DFT results

Calculations on GaNbO4 (C2/m) (-0.75% uniaxial strain along [100]) with LDA yield an average electron effective mass of 1.68 m₀. Calculations on NbS6Se4Sn4 (P3m1) (+1.2% shear strain between [11-20] and [1-100]) with rVV10 yield a density of states N(E) averaged over approximately EF ± 0.4 eV of 0.230 states/eV per atom, an energy relative to the unstrained structure of 0.437 meV atom⁻¹ and a τ of 0.481 GPa. With GW (G₀W₀@r2SCAN), we obtain for AlGa4InN6 (Cmmm) (+1.6% uniaxial strain along [001]) a computed band-gap energy of 1.35 eV. Calculations on C12H12Cl4CuN2 (P-1) with r2SCAN+D3(BJ) yield a net magnetic moment μ of 0.03 μB/atom. With GLLB-SC, we obtain for rock-salt calcium oxide (-1.2% biaxial strain in the (110) plane) a directionally averaged hole effective mass (harmonic mean) of 1.089 m₀. With LDA, we obtain for Li2AuSb (F-43m) (+1.5% uniaxial strain along [110]) a density of states N(E) averaged over approximately EF ± 0.2 eV of 0.089 states/eV per atom, an energy relative to the unstrained structure of 0.596 meV atom⁻¹ and a uniaxial tensile stress (negative in compression) of 0.821 GPa. With HSE06, we obtain for vacancy-ordered double perovskite Br6Rb2Se (+1.2% uniaxial strain along [111]) a volume per atom of 34.7 Å3/atom. With OFR2, we obtain for MoPd7 (I4/mmm) a density of states N(E) averaged over approximately EF ± 0.2 eV of 0.923 states/eV per atom.